- O vacancy near the interface of orthorhombic HfO2(100) on amorphous SiO2, depth into orthorhombic HfO2 from interface 1: 0.3 Å: TASK (remark: one site in one model; the same calculation in HSE06 missed its lab check) transition level above valence band of orthorhombic HfO2 (+2/0) 3.38 eV, transition level above valence band of orthorhombic HfO2 (0/-1) 4.66 eV, transition level above valence band of orthorhombic HfO2 (-1/-2) 4.61 eV